{"formula": "M'-yttrium tantalate", "xc": "DFT (PBE)", "mean Y–neighbor distance (8 nearest neighbors) [Å]": 2.395}